{"formula": "Ge1 H3 Rb1", "sg": "R3m", "xc": "r²SCAN", "net magnetic moment μ [Bohr magnetons per atom]": 0.0}
{"formula": "O5 Sb2", "sg": "Cc", "xc": "r²SCAN", "net magnetic moment μ [Bohr magnetons per atom]": 0.0}
{"formula": "C4 K1 N3", "sg": "R-3c", "xc": "r²SCAN", "net magnetic moment μ [Bohr magnetons per atom]": 0.0}
{"formula": "F3 Mo7 Rb3 S14", "sg": "C2/m", "xc": "r2SCAN+rVV10", "net magnetic moment μ [Bohr magnetons per atom]": 0.0}
{"formula": "YAlO3", "sg": "Pnma", "xc": "r2SCAN+rVV10", "net magnetic moment μ [Bohr magnetons per atom]": 0.0}
{"formula": "Ba1 Te3 Ti1", "sg": "Cmc21", "xc": "r²SCAN", "net magnetic moment μ [Bohr magnetons per atom]": 0.0}
{"formula": "Mn4 Ni3 Sb4", "sg": "P-43m", "xc": "GGA-PBE", "net magnetic moment μ [Bohr magnetons per atom]": 1.4}
{"formula": "N2 V3", "sg": "R-3c", "xc": "r²SCAN", "net magnetic moment μ [Bohr magnetons per atom]": 0.0}
{"formula": "Ca2 In1 K1", "sg": "Fm-3m", "xc": "r²SCAN", "net magnetic moment μ [Bohr magnetons per atom]": 0.0}
{"formula": "HfNbB4", "sg": "P6/mmm", "xc": "r²SCAN", "net magnetic moment μ [Bohr magnetons per atom]": 0.0}
{"formula": "TlCl3", "sg": "C2/m", "xc": "rev-vdW-DF2", "net magnetic moment μ [Bohr magnetons per atom]": 0.0}
{"formula": "SrLaV2O6", "sg": "P1", "xc": "r2SCAN+U", "net magnetic moment μ [Bohr magnetons per atom]": 0.0}
{"formula": "Er1 Li1 Te2", "sg": "R-3m", "xc": "r2SCAN+rVV10", "remark": "4f moments left out", "net magnetic moment μ [Bohr magnetons per atom]": 0.0}
{"formula": "Lu1 O8 Ta2 Y1", "sg": "C2", "xc": "r²SCAN", "net magnetic moment μ [Bohr magnetons per atom]": 0.0}
{"formula": "Hf1 Rb2 S3", "sg": "P63/mcm", "xc": "r2SCAN+rVV10", "net magnetic moment μ [Bohr magnetons per atom]": 0.0}
{"formula": "Ru2AsP3", "sg": "Pm", "xc": "r²SCAN", "net magnetic moment μ [Bohr magnetons per atom]": 0.0}
{"formula": "brownmillerite-type Sr2CoGaO5", "xc": "r²SCAN", "remark": "the magnetic order is undecided", "net magnetic moment μ [Bohr magnetons per atom]": 0.0}
{"formula": "Ce2Ru9Zn8", "sg": "R-3m", "xc": "r²SCAN", "net magnetic moment μ [Bohr magnetons per atom]": 0.3}
{"formula": "Ir1 Mo1 Os1", "sg": "Ama2", "xc": "r²SCAN", "net magnetic moment μ [Bohr magnetons per atom]": 0.0}
{"formula": "α-quartz GeO2", "xc": "r2SCAN+rVV10", "net magnetic moment μ [Bohr magnetons per atom]": 0.0}
{"formula": "Cr4 S8 Tl1 V1", "sg": "Cm", "xc": "r²SCAN", "remark": "the magnetic order is undecided", "net magnetic moment μ [Bohr magnetons per atom]": 0.0}
{"formula": "MgFeBeH6", "sg": "P4/n", "xc": "r²SCAN", "net magnetic moment μ [Bohr magnetons per atom]": 0.0}
{"formula": "Mn2PdBi2", "sg": "P63mc", "xc": "r²SCAN", "net magnetic moment μ [Bohr magnetons per atom]": 1.7}
{"formula": "Cr1 Si8 V3", "sg": "C222", "xc": "r²SCAN", "net magnetic moment μ [Bohr magnetons per atom]": 0.0}
{"formula": "Au1 Bi2 Pr3 Tm3", "sg": "P-62m", "xc": "r²SCAN", "remark": "4f moments left out", "net magnetic moment μ [Bohr magnetons per atom]": 0.5}
{"formula": "FeSi-type PtGa", "xc": "GGA-PBE", "net magnetic moment μ [Bohr magnetons per atom]": 0.0}
{"formula": "Cu3Cl4", "sg": "P-43m", "xc": "r2SCAN+D3", "net magnetic moment μ [Bohr magnetons per atom]": 0.1}
{"formula": "F11 K5 Ni2", "sg": "P4mm", "xc": "r2SCAN+U", "net magnetic moment μ [Bohr magnetons per atom]": 0.0}
{"formula": "Hf2 Lu2 O7", "sg": "Ama2", "xc": "HSE", "net magnetic moment μ [Bohr magnetons per atom]": 0.0}
{"formula": "Cs2Mo3O10", "sg": "C2/c", "xc": "HSE", "net magnetic moment μ [Bohr magnetons per atom]": 0.0}
{"formula": "Hf3 O12 Sc4", "sg": "R3", "xc": "GGA-PBE", "net magnetic moment μ [Bohr magnetons per atom]": 0.0}
{"formula": "C1 Nb2 Rh1", "sg": "P63/mmc", "xc": "r²SCAN", "net magnetic moment μ [Bohr magnetons per atom]": 0.0}